DFT results

Crystal & Space group & Theory & Remark & Result \\
\hline
RhCd & Pm-3m & r2SCAN & - & states at Fermi level 0.605 per eV per atom \\
Cs2HgCdBr6 & P-3m1, #164 & r2SCAN+rVV10 & - & energy of formation -1.3 eV per atom \\
NaCaBO3 & P63/m, #176 & r2SCAN & - & electronic permittivity by r2SCAN 2.65 \\
rubidium metatitanate & Cmce, #64 & HSE06 & - & calculated least direct gap 5.68 eV \\
vacancy-ordered double perovskite Rb2HfBr6 & - & r2SCAN+rVV10 & - & energy of formation -1.9 eV per atom \\
CaGeTe2 & R-3m & r2SCAN & without LO-TO splitting & top optical phonon 194 cm⁻¹ \\
UAl3C3 & P63/mmc & r2SCAN, from the Fermi surface & - & mean plasma frequency 2.38 eV \\
Ca2Hg2Te & R-3m, #166 & r2SCAN & - & root-mean-square Fermi velocity 5.77 10⁵ m/s; ratio of the middle to the lowest plasma frequency 1.0 \\